DFT results

Task: estimate the r2SCAN result for Al₃Ni₂Ca₂ in C2/m.
Answer: E_form -0.46 eV per atom

Task: estimate the r²SCAN+rVV10 result for Ta₂SiTe₄ in P2₁/c.
Answer: bulk modulus B 42 GPa